Simulation summary

[r2SCAN+rVV10] zirconium tantalum boride ZrTaB4 (P6/mmm), 2/2 SL: volume = 10 Å³/atom
[HSE06+D3] In2 S2 Se1 (R-3m): volume = 24 Å³/atom
[LDA] Al2 As1 P1 (P-4m2): volume = 21 Å³/atom
[r2SCAN] Mn-Pt compound Mn3Pt2 (P4/mmm) (remark: not the ground state; doubtful): volume = 15 Å³/atom
[MACE-MPA-0 (machine-learned potential)] C2 Hf3 N4 V3 (P3m1): volume = 10 Å³/atom
[BEEF-vdW] Al1 B2 N3 (Imm2), under an applied pressure of 4 GPa: volume = 7 Å³/atom
[r2SCAN] sodium lithium rhodium hydride Na2LiRhH6 (P-3m1), biaxial ε∥ = -0.8%, (0001) plane: volume = 11 Å³/atom
[optB88-vdW] N (C2221), under an applied pressure of 3 GPa: volume = 15 Å³/atom
[r2SCAN] indium gallium aluminum nitride In2GaAl2N5 (R3m): volume = 13 Å³/atom
[optB86b-vdW] indium selenide In2Se (P-3m1), biaxial ε∥ = -1.5%, (11-20) plane: volume = 27 Å³/atom
[r2SCAN] In4 La4 S1 Se1 (C2/m): volume = 29 Å³/atom
[PET-OMat-S (machine-learned potential)] Sn5GeSi3C (Cm), -3% biaxial strain in the (001) plane: volume = 25 Å³/atom